Calculated properties

formula & symmetry & functional & remark & magnetic moment per atom [μB per atom] \\
\hline
In$_{4}$B & #10 & r²SCAN & - & 0.00 \\
thallium triborate & #19 & r²SCAN+rVV10 & - & 0.00 \\
YFe$_{4}$Al$_{8}$ & #139 & r²SCAN & - & 0.54 \\
NiGaMoO$_{4}$ & #74 & r²SCAN+U & - & 0.00 \\
SmAlSF4 & P-42m & r²SCAN+rVV10 & 4f moments left out & 0.00 \\
Y$_{2}$TaO$_{5}$ & #62 & r²SCAN & - & 0.02 \\
Sr$_{4}$TaP & #216 & r²SCAN & - & 0.09 \\
Ni$_{3}$In$_{2}$Bi$_{5}$ & #11 & r²SCAN+rVV10 & - & 0.00 \\
AlPO4 & P2221 & r²SCAN & - & 0.00 \\
Ag$_{4}$NiTe$_{4}$ & #14 & r²SCAN+rVV10 & - & 0.00 \\
Mn$_{2}$MoO$_{6}$ & #2 & r²SCAN+U & the magnetic order is undecided & 0.28 \\
YPt & #221 & r²SCAN & - & 0.00 \\
ZnV$_{2}$OTe$_{2}$ & #119 & r²SCAN+rVV10 & - & 0.00 \\
NaCu$_{2}$O$_{3}$ & #65 & r²SCAN+U & - & 0.00 \\
Au$_{3}$BeAl$_{5}$ & #44 & r²SCAN & - & 0.00 \\
SnTaO$_{4}$ & #52 & r²SCAN+rVV10 & - & 0.00 \\
LaSc2Ge3 & P-1 & r²SCAN & - & 0.00 \\
TaSi & #15 & r²SCAN & - & 0.00 \\
NbO2 & P-1 & r²SCANh & the magnetic order is undecided & 0.04 \\
Li4Zn7CoMo8Re4O48 & R3m & r²SCAN+U & the magnetic order is undecided & 0.04 \\
(H$_{3}$O)Fe$_{2}$O(AsF$_{5}$)(AsF$_{6}$)$_{3}$F$_{2}$ & #12 & HSE06+D3 & - & 0.00 \\
Co2ZrSe3 & P21/m & r²SCAN+rVV10 & - & 0.00 \\
CaMnHf$_{2}$Se$_{6}$ & #10 & r²SCAN & - & 0.00 \\
FeGeF7 & P42/mmc & r²SCAN+U+rVV10 & - & 0.00 \\